Calculations on MnAlSi [I4mm] with HSE06 hybrid DFT yield a calculated bandgap energy of 2.04 eV.